DFT results

## ZrTaP(103) (space group Pnma)
r2SCAN+rVV10 results
work function: 4.26 eV

## Ag2Au2In(22-1) (space group C2/c)
DFT-r2SCAN results
work function: 4.52 eV